Simulation summary

clean ($\bar{1}$11) surface of monoclinic HfO$_{2}$, ordered monolayer of the alcohol C10H5F17O (R-OH → RO* + H*, R = 1H,1H,2H,2H-perfluorodecyl, H* on a surface anion) / rev-vdW-DF2 (remark: not checked against measurements; a small difference, which magnifies errors; at one density or more, protons moved, so the layer isn't quite the equation's product) / incremental reaction energy per added molecule (2.29 → 3.44 nm⁻², negative if exothermic): -1.7 eV
Al(C$_{2}$H$_{5}$)$_{3}$F* → Al(C$_{2}$H$_{5}$)$_{2}$F* + C$_{2}$H$_{5}$* on Al/Rh-terminated RhAl(110) / harmonic transition-state theory on optB88-vdW//rev-vdW-DF2 (remark: the same calculation in rev-vdW-DF2 missed its lab check on barriers; a bond is so stretched that an adsorbate may be little more than its pieces) / log10 of the forward rate coefficient in s⁻¹ at 200 °C: 12.4 / log10 of the forward rate coefficient in s⁻¹ at 300 °C: 12.6 / log10 of the forward rate coefficient in s⁻¹ at 400 °C: 12.7
reaction cyclo[C(CH2CH3)CH2CH2CHCH]* → EtCpH* + H* on Ru(10-15), EtCpH: 1-ethylcyclopentadiene / harmonic transition-state theory on rev-vdW-DF2 (remark: this method missed its lab check on barriers) / log10 of the forward rate coefficient in s⁻¹ at 200 °C: 12.3 / log10 of the forward rate coefficient in s⁻¹ at 300 °C: 12.5 / log10 of the forward rate coefficient in s⁻¹ at 400 °C: 12.6 / log10(k$_{rev}$/s⁻¹) at 300 °C, per site at unit coverages: 7.1
C2H4 adsorbed on bare anatase TiO2(101), coverage 0.86 per nm², intact / r2SCAN+rVV10 / surface preparation energy (distortion to the adsorption geometry): 0.08 eV / adsorbate distortion energy: 0.00 eV / interaction energy of adsorbate and substrate frozen in their adsorbed geometries: -0.66 eV / nonlocal vdW term of the adsorption energy: -0.20 eV / zero-point energy change upon adsorption (ΔZPE): 0.07 eV / largest harmonic wavenumber of the adsorbed species: 3229 cm-1
dissociative electron capture by gaseous WHCl$_{2}$ to give WHCl + Cl⁻ / r2SCAN-D4//ωB97X-D3(BJ) (remark: not checked against measurements) / 0 K thermochemical limit for the reaction: 0.98 eV
Mn at the symmetric Σ9 (114)[1$\bar{1}$0] tilt GB in Mo (bcc), on Mo sites, solute coverage 4.75 atoms/nm² / PBEsol + Landauer transport (remark: the same calculation in r2SCAN missed its lab check on pure metals' clean boundaries; what a magnetic solute adds depends strongly on the functional; the functionals differ on the solute's moment; may not be converged; its magnetic state is unsure) / segregation-induced change in GB specific resistance: 0.011 fΩ m² / ASR (area-specific resistance): 0.850 fΩ m² / mean electron reflectance: 51.8 % / G/A (Landauer): 0.6099 ×10¹⁵ S/m²
w-AlN with 8.33% Y on the cation sublattice, ordered as complete columns parallel to c, Al$_{44}$Y$_{4}$N$_{48}$ periodic cell, no epitaxial constraint, relaxed lattice / LDA (remark: not checked against measurements) / a lattice parameter: 3.145 Å / lattice parameter c: 4.992 Å
Gd–Ga co-doped polar o-phase Hf$_{0.5}$Zr$_{0.5}$O$_{2}$ (Pca2_1) with Gd on 3.12% and Ga on 3.12% of cation sites, compensated by vacancies on 1.56% of O sites, at zero stress, single quasirandom Hf$_{15}$Zr$_{15}$GdGaO$_{63}$ supercell without domain walls, tensor axes: 1 long axis, 3 along P (P = 0 in fluorite) / PBEsol (remark: not checked against measurements) / piezoelectric modulus d$_{33}$: -1.8 pm/V / piezoelectric modulus d$_{31}$: -1.7 pm/V / piezoelectric modulus d$_{32}$: -2.4 pm/V / piezoelectric modulus d$_{15}$: -1.8 pm/V / piezoelectric modulus d$_{24}$: 11.0 pm/V / film piezoelectric modulus d33,f under substrate clamping, along c: -3.15 pm/V
amorphous MoO$_{3}$, OH coverage 4.1 nm⁻² (native MoOx model), reaction C2H5O* → C2H4 + OH* at a full inhibitor layer of ethanol (bound by EtOH + OH* → C2H5O* + H2O; 3.4 per nm²), supercell area of 1.46 nm² / transition-state theory on HSE06-D3(BJ)//r2SCAN+rVV10 (remark: r2SCAN+rVV10 missed its lab check on layers' densities and losses; from a constrained structure, not a true saddle; one patch of a glass that a learned potential made; with estimated vibrations) / common logarithm of the forward-reaction rate coefficient in s⁻¹ at 250 °C: -2.1
AlF$_{3}$ (amorphous), reaction AlH* + F* + H2(g) → AlH2* + HF(g) at a top Al atom (originally bonded to 5 F), cell area 1.39 nm² / ωB97M-V//r2SCAN+rVV10 (remark: not checked against measurements; a state may be metastable; one site of one small amorphous model) / reaction energy of ligand uptake: 2.20 eV
InGaZnO$_{4}$ in the amorphous state, 14 O atoms (those within 4 Å of the defect) at interstitial H (charge -1; as H on metal; nearest metals Ga at 1.8 Å, In at 2.0 Å, Ga at 2.9 Å, In at 2.9 Å and In at 3.0 Å) / r2SCAN (remark: not checked against measurements; a learned potential made the glass; usually not the lowest form at this charge; without the cell's charged background, about 0.2 eV higher per unit of positive charge) / site-averaged initial-state O 1s CLBE shift relative to the same sites without the defect: -0.17 eV
zinc blende GaAs, defect pair of silicon substituting for gallium and hydrogen in an interstitial position (Si$_\text{Ga}$–H$_\text{i}$), charge 0, C3v symmetry, atom: the defect's Si, with 1 H and 4 As as neighbours / r2SCAN / Einstein wavenumber ν̃_E in the stiffest direction with the remaining atoms held fixed: 371 cm-1 / second-highest vibrational wavenumber from the single-atom partial Hessian (all other atoms frozen): 371 cm-1 / lowest principal Einstein frequency of the atom with the rest of the lattice held fixed: 370 cm-1
B3 AlP, silicon substituting for phosphorus (Si$_\text{P}$), q = -1, defect density 1×10²⁰ cm⁻³, RTA at 300 K, without phonon-carrier scattering / HSE06 (partly with r2SCAN force constants) + T-matrix and Boltzmann transport (remark: the same calculation in r2SCAN missed its lab check on dopants that give free carriers; the defect's scattering is probably a little low; the change in the bonds probably reaches beyond the atoms calculated) / frequency below which phonons carry 50% of the heat: 2.9 THz / mean free path below which phonons carry 50% of the heat: 250 nm
H interstitial in amorphous In-Ga-Zn-O (In:Ga:Zn = 2:1:1), model 1 (171 atoms/cell), Fermi level at E$_{C}$, reservoir ½H$_{2}$ / HSE06 (relaxed in HSE06) (remark: a learned potential made the glass; the activation energy is too high, to judge by measurements) / E$_{form}$,min + E$_{mig}$ (long-range), charge +1: 0.16 eV
neutral N atom interacting with a neutral Mo atom in vacuum, lowest electronic state found, unrestricted calculation / scalar-relativistic Hartree-Fock (remark: unlike r2SCAN's) / N$_{α}$ − N$_{β}$ at R = 0.7 Å: 3 / N$_{α}$ − N$_{β}$ at R = 0.8 Å: 3
amorphous In-Ga-Zn oxide (In:Ga:Zn = 5:1:6), O atom (bonded to 1 In, 1 Ga and 1 Zn; 3.06 Å from the defect) at an O vacancy (charge 0; the missing O was bonded to 2 In and 2 Zn; nearest metals Zn at 1.7 Å, In at 1.8 Å, In at 2.0 Å, Zn at 2.4 Å and Zn at 3.1 Å) / LAK on r2SCAN geometries (remark: such values missed their lab check; a learned potential made the glass; the sign means little, as η is near 1) / C_Q (e²qQ/h) of ¹⁷O: -3.46 MHz
non-polar orthorhombic (Pbcn) Hf0.5Zr0.5O2 with S on 3.12% of the anion sites, zero pressure, one Hf$_{16}$Zr$_{16}$O$_{62}$S$_{2}$ SQS / HSE06 on r2SCAN+rVV10 geometries (remark: not checked against measurements) / HOMO offset relative to the polar orthorhombic Pca2_1 phase, with levels aligned at the anions: -0.36 eV / ΔE$_{C}$ relative to the polar Pca21 phase (aligned at the anions): 0.16 eV
vacuum-separated ZrO$_{2}$ (201) slab containing 5 cation planes and constructed from the antipolar orthorhombic structure (space group Pbca), bare slab, Miller indices for a 10.1 × 5.3 × 5.1 Å cell / r2SCAN+rVV10 (remark: the same calculation in HSE06 missed its lab check; it may have no barrier to the lower form; only metastable; the k-mesh can miss a band edge) / ionisation energy from the bulk band edge (face with the higher vacuum level): 6.97 eV / ionization energy (IE) from the bulk VBM to the lower of the two faces' vacuum levels: 6.69 eV
exchange reaction SiH$_{2}$I$_{2}$(g) + Zn(C$_{2}$H$_{5}$)$_{2}$(g) → SiH$_{2}$ICH$_{2}$CH$_{3}$(g) + Zn(C$_{2}$H$_{5}$)I(g) / PW6B95-D3(BJ)//ωB97X-D3(BJ) (remark: not checked against measurements) / Δ$_{r}$H(298 K): -118.3 kJ mol⁻¹
Si-O bond-breaking reaction of water with the borosilicate glass model SiF$_{3}$-OB(OH)$_{2}$ in aqueous solution, associative reaction in pure water with 3 more waters included explicitly / LC-ωPBE-D3(BJ)/SMD//B3LYP-D4 (remark: this method missed its lab check) / ΔG$_{RC}$ relative to isolated reactants (T = 25 °C): 13.9 kJ mol⁻¹ / G(TS1) − G(separated reactants) for Si–O formation at 25 °C: 30.9 kJ mol⁻¹ / Gibbs free energy at 25 °C of adduct intermediate Int1 referenced to the infinitely separated reactants: 5.5 kJ mol⁻¹ / Gibbs free energy of the second intermediate (adduct) relative to the separated reactants at 25 °C: 1.8 kJ mol⁻¹ / ΔG‡ for H transfer via TS3 measured from the separated reactants at 25 °C: 17.1 kJ mol⁻¹ / Int3 adduct free energy vs. free reactants (25 °C): 18.2 kJ mol⁻¹
neutral V atom interacting with a neutral Ni atom in vacuum, lowest-energy state found, zero impact parameter, as a function of c.m. collision energy / scalar-relativistic MP2 (remark: not checked against measurements) / r$_{min}$(E = 100 eV): 0.905 Å / r$_{min}$(E = 300 eV): 0.702 Å / r$_{min}$(E = 1000 eV): 0.514 Å / r$_{min}$(E = 3000 eV): 0.3544 Å
amorphous InGaO_x (In/Ga = 1/5), Ga atom (bonded to 4 O; 3.78 Å from the defect) at an O vacancy holding one H (charge -1; as H on metal; the missing O was bonded to 3 Ga; nearest metals Ga at 1.6 Å, In at 1.8 Å, Ga at 2.1 Å, Ga at 3.1 Å and Ga at 3.4 Å) / r2SCAN (remark: such values missed their lab check; a learned potential made the glass; metals trap two of the electrons, and in HSE06 such forms are almost never as stable as charge +1) / ⁷¹Ga QCC (C_Q): -16.9 MHz / asymmetry parameter η of the electric field gradient tensor: 0.29
gas-phase dissociation ZrMeCl3 → ZrCl3 + CH3 / PBE0-D3(BJ)//ωB97X-D3(BJ) (remark: not checked against measurements) / bond strength (BDE, 0 K): 2.95 eV
an O vacancy near the interface of amorphous SiO2 on amorphous InGaZnO4 (model 2), 4.2 Å into the amorphous InGaZnO4 from interface 1, at a site bonded to 3 Ga / HSE06 (remark: one site in one model; this method missed its lab check) / isotropic 69Ga hyperfine splitting constant of the atom bearing the most spin density, in the +1 charge state: 1796.9 MHz